{"compound": "SrCu3O4", "space_group": "Pm-3n", "system": "Sb incorporated on the Cu sublattice, 1/12 substitution", "method": "optB88-vdW", "density of states within about 0.4 eV of the Fermi energy [states/eV per atom]": 0.419}